First-principles data

According to HSE06 ΔSCF on r2SCAN+rVV10 geometries, a surface Hf atom (bonded to 6 O, and to O of the adsorbate; 1.2 Å below the adsorbate-free surface's top heavy atom) beside intact adsorbed CO2 on clean m-HfO2(001) (coverage 0.95 per nm²) (remark: its lab check passed, but had no case like this; the surface is metastable, as it has a lower form; its calibration, in a metal, may not carry over; less sure for a transition metal in a compound) has a core-level Hf 4f7/2 binding energy (from the vacuum level of the adsorbate-free surface, calibrated to one measured line) of 22.43 eV.